crystal, space group, theory, density of states N(E) averaged over approximately EF ± 0.4 eV [states/eV per atom]
CoAuCuIn, F4̄3m, GGA-PBE, 0.792